DFT results

Calculations on the Ca$_2$Mg$_2$P$_3$ (40$\bar{3}$) surface (C2/m, #12) with r2SCAN yield a surface energy of 0.89 J/m^2. With r2SCAN, we obtain for the Na$_2$UO$_4$ (210) surface (Pbam, #55) a surface energy of 0.58 J/m^2. Calculations on the (210) surface of MnFeCo2 (Fm-3m) with r2SCAN yield a surface energy of 2.66 J/m^2. Calculations on the Mn$_{13}$Fe$_3$ (100) surface (Amm2, #38) with r2SCAN yield a surface energy of 1.73 J/m^2. Calculations on the Ac$_4$Pt$_3$Te (0001) surface (P6$_3$/mmc, #194) with r2SCAN yield a surface energy of 0.79 J/m^2. With r2SCAN+rVV10, we obtain for the (011) surface of RbAlI3 (P21/c) a surface energy of 0.12 J/m^2. Calculations on the Ta$_4$NiB (210) surface (P4/nbm, #125) (spin polarization neglected) with r2SCAN yield a surface energy of 3.16 J/m^2. Calculations on the (10-12) surface of HfZr (P-6m2) with LDA yield a surface energy of 2.03 J/m^2. With r2SCAN, we obtain for the Ag$_2$Al$_2$TeS$_3$ (001) surface (C2, #5) a surface energy of 0.38 J/m^2. Calculations on the Rb$_{16}$SrHg$_7$F$_{32}$ (100) surface (P4/mmm, #123) with r2SCAN (remark: perhaps lowered by a distortion) yield a surface energy of 0.24 J/m^2. With r2SCAN, we obtain for the PbPtS (211) surface (P2$_1$3, #198) (remark: may be polar) a surface energy of 0.71 J/m^2. With r2SCAN, we obtain for the B20 CoSi (100) surface (P2$_1$3, #198) (spin polarization neglected) a surface energy of 2.11 J/m^2.